First-principles data

- an O vacancy near the interface of Al2O3 on Si(001), 1.0 Å into the amorphous Al2O3 from interface 2, the lower (001) face of Si against Al2O3, at a site bonded to 2 Al + 1 Si, Fermi level at the VBM of Si, against O2 molecules: DFT (r2SCAN) (remark: one site in one model; a nearby site is lower; a lower state of another sort isn't counted; not checked against measurements) defect formation energy E_f for q = 0 4.70 eV
- CCHC adsorbed on Rh(111) precovered with 6.0 N per nm², 1.01 nm² cell: optB88-vdW//rev-vdW-DF2 (remark: the same calculation in rev-vdW-DF2 missed its lab check on clean surfaces; the layer has a lower arrangement that the search missed) formation energy referenced to gas-phase CH4 and H2 4.89 eV, adsorption energy relative to that on the clean surface (positive = destabilized) 0.89 eV
- a Ge vacancy near the interface of SiO2 on Si0.75Ge0.25(110) strained to Si, 8.7 Å into the Si0.75Ge0.25 from interface 1, at a site bonded to 2 Ge + 2 Si, Fermi level at the VBM of Si0.75Ge0.25, against Ge: HISS (remark: one site in one model; not checked against measurements) defect formation energy E_f for q = +2 4.31 eV, defect formation energy E_f for q = +1 4.14 eV, defect formation energy E_f for q = 0 4.22 eV, defect formation energy E_f for q = -1 4.89 eV, defect formation energy E_f for q = -2 6.08 eV, defect formation energy E_f for q = -3 7.54 eV
- CH2CCH on the (111) surface of platinum: rev-vdW-DF2 (remark: this method missed its lab check) formation energy referenced to gas-phase CH4 and H2 2.76 eV
- zirconium disilicide [Cmcm, No. 63], neutral V_Si, Δμi ≤ 0 and vacancy E_f ≥ 0 as the only bounds on the rich limits, no limits from other compounds: DFT (r2SCAN) (remark: not checked against measurements) formation energy in the Zr-rich limit 0.00 eV, formation energy in the Si-rich limit 0.79 eV
- a Ge vacancy near the interface of HfO2/SiO2 on Si0.75Ge0.25(001) strained to Si, 7.3 Å into the Si0.75Ge0.25 from interface 4, the lower (001) face of Si0.75Ge0.25 against SiO2, at a site bonded to 1 Ge + 3 Si, Fermi level at the VBM of Si0.75Ge0.25, against Ge: DFT (r2SCAN) (remark: one site in one model; a nearby site is lower; a lower state of another sort isn't counted; not converged with the cell's size; not checked against measurements) defect formation energy E_f for q = +1 3.41 eV
- atomic H adsorbed on Si-terminated tetragonal MoSi2(112) precovered with 4.8 H per nm², simulation cell of 1.65 nm² in the surface plane: r²SCAN+rVV10//rev-vdW-DF2 (remark: the same calculation in rev-vdW-DF2 missed its lab check on clean surfaces) E_form (ref. H2(g)) -0.35 eV
- H(ads) on Mo3Si(110) (Si termination, Mo precoverage 17.7 nm⁻²), simulation cell of 1.35 nm² in the surface plane: rev-vdW-DF2 (remark: this method missed its lab check on clean surfaces) E_form (ref. H2(g)) -1.02 eV, adsorption energy relative to that on the clean surface (positive = destabilized) -0.93 eV
- Co/Si-terminated CoSi(100) precovered with 1.9 (EtCp) per nm², with SiH3SiH2SiH2 adsorbed, simulation cell of 1.56 nm² in the surface plane: optB88-vdW//rev-vdW-DF2 (remark: the same calculation in rev-vdW-DF2 missed its lab check on clean surfaces) formation energy referenced to gas-phase SiH4 and H2 -2.71 eV
- RuO(EtCp) adsorbed on Ru(10-15) precovered with 11.8 O per nm², simulation cell of 1.35 nm² in the surface plane: RPBE//rev-vdW-DF2 (remark: the same calculation in rev-vdW-DF2 missed its lab check on clean surfaces; the layer rearranges into a higher form than its reference, and a lower one may exist; the search may have missed a lower arrangement of the layer) ΔEf [Ru(s), CH4(g), H2O(g), H2(g) reference] 9.85 eV
- interstitial O near the interface of HfO2/SiO2 on Si(001) (model 2), 3.2 Å into the amorphous HfO2 from interface 3, the second interface of SiO2 with HfO2, bonded to 1 Hf + 1 Si at charge -2, Fermi level at the VBM of Si, against O2 molecules: DFT (r2SCAN) (remark: one site in one model; includes a wider rearrangement of the stack; the defect moves or rebonds away from this site; not checked against measurements) defect formation energy E_f for q = -2 -2.99 eV
- substitutional N on an O site near the amorphous Al2O3/amorphous InGaZnO4 interface, 2.7 Å into the amorphous InGaZnO4 from interface 2, at a site bonded to 1 Ga + 2 In + 1 Zn, Fermi level at the VBM of amorphous InGaZnO4, against N2 molecules and O2 molecules: DFT (r2SCAN) (remark: one site in one model; a nearby site is lower; a lower state of another sort isn't counted; includes a wider rearrangement of the stack; an unsure charge correction; not checked against measurements) defect formation energy E_f for q = +3 1.16 eV
- CH3CH(CH2)CH3 adsorbed on Al-terminated θ-CuAl2(001) precovered with 2.7 (Cp) per nm², simulation cell of 1.83 nm² in the surface plane: r²SCAN+rVV10//rev-vdW-DF2 (remark: the same calculation in rev-vdW-DF2 missed its lab check on clean surfaces; the layer rearranges into a higher form than its reference, and a lower one may exist) formation energy referenced to gas-phase CH4 and H2 3.21 eV
- CH3CH2CH adsorbed on η2-CuAl(001) terminated by Al and Cu (axes b < c < a): r²SCAN+rVV10//rev-vdW-DF2 (remark: the same calculation in rev-vdW-DF2 missed its lab check) formation energy referenced to gas-phase CH4 and H2 2.31 eV
- AlH(CH3) on Al/Sc-terminated Al3Sc(111) with 2.5 Me-amd nm⁻² preadsorbed, 2.03 nm² cell, Me-amd: N,N'-dimethylacetamidinate: optB88-vdW//rev-vdW-DF2 (remark: the same calculation in rev-vdW-DF2 missed its lab check on clean surfaces) ΔEf vs. Al(s) and CH4(g) -0.34 eV
- O_i in a-In-Ga-Zn-O (In:Ga:Zn = 1:3:2), at a site where it rests at charge 0 as a peroxide ion, with O bonded to Ga at 1.88 Å, Zn at 2.05 Å, and O bonded to Zn at 2.13 Å, In at 2.21 Å, Fermi level at the conduction band minimum, against ½O2: HISS (remark: a learned potential made the glass; not checked against measurements, and a related check on crystals missed; one site in one model; includes a lasting rearrangement of the glass) E^f (q = 0) 0.93 eV, E^f (q = -2) -2.25 eV
- SiH3SiH2SiH2 adsorbed on the Si-terminated NiSi2(111) surface pre-covered by 8.7 Cl nm⁻², simulation cell of 1.15 nm² in the surface plane: RPBE//rev-vdW-DF2 (remark: the same calculation in rev-vdW-DF2 missed its lab check on clean surfaces; the surface itself rearranges; the layer rearranges into a higher form than its reference, and a lower one may exist) formation energy referenced to gas-phase SiH4 and H2 2.07 eV
- H(ads) on Al3Ti(110) (Al termination, Cl precoverage 11.4 nm⁻²), simulation cell of 1.4 nm² in the surface plane: r²SCAN+rVV10//rev-vdW-DF2 (remark: the same calculation in rev-vdW-DF2 missed its lab check on clean surfaces; the surface itself rearranges; the layer rearranges into a lower form than its reference; an adsorbed state may be short-lived; the layer has a lower arrangement that the search missed; may include a further rebuilding of the surface) E_form (ref. H2(g)) -0.37 eV, adsorption energy relative to that on the clean surface (positive = destabilized) -0.18 eV
- O vacancy near the Al2O3/As-terminated In0.5Ga0.5As(001) interface, 3.6 Å into the amorphous Al2O3 from interface 2, the lower As-terminated (001) face of In0.5Ga0.5As against Al2O3, at a site bonded to 3 Al, Fermi level at the VBM of In0.5Ga0.5As, against O2 molecules: DFT (r2SCAN) (remark: one site in one model; includes a wider rearrangement of the stack; not converged with the cell's size; not checked against measurements) defect formation energy E_f for q = 0 6.72 eV
- substitutional N on an O site near the amorphous Al2O3/amorphous In3GaZn2O8 interface, 0.1 Å into the amorphous In3GaZn2O8 from interface 1, at a site bonded to 1 Al + 1 Ga + 1 In, Fermi level at the VBM of amorphous In3GaZn2O8, against N2 molecules and O2 molecules: DFT (r2SCAN) (remark: one site in one model; includes a wider rearrangement of the stack; not converged with the cell's size; its depth differs with its charge; not checked against measurements) defect formation energy E_f for q = +5 -0.02 eV
- substitutional Cl on the O site in amorphous In-Zn-O (In:Zn = 1:5), site mean, EF set to the CBM, μ values = ½E(Cl2) and ½E(O2): DFT (r2SCAN) (remark: a learned potential made the glass; not checked against measurements; some sites trap no further electrons) E^f (q = +1) 0.80 eV
- C substituting for Si close to the interface of SiO2 with the polar 4H-SiC surfaces, 1.3 Å into the amorphous SiO2 from interface 2, the C face, (000-1), of 4H-SiC against SiO2, at a site bonded to 4 O, Fermi level at the VBM of 4H-SiC, against graphite and Si: HISS (remark: one site in one model; includes a wider rearrangement of the stack; involves a charge that breaks a bond of the interface's own; not checked against measurements) defect formation energy E_f for q = -2 12.49 eV
- CH3CH2O on Mo(110) with 1.7 preadsorbed C6H6 per nm², simulation cell of 1.75 nm² in the surface plane: RPBE//rev-vdW-DF2 (remark: the same calculation in rev-vdW-DF2 missed its lab check on clean surfaces) formation energy referenced to gas-phase CH4, H2O and H2 1.26 eV
- CHCCHCCH on the (100) surface of iridium: r²SCAN+rVV10//rev-vdW-DF2 (remark: the same calculation in rev-vdW-DF2 missed its lab check) formation energy referenced to gas-phase CH4 and H2 4.50 eV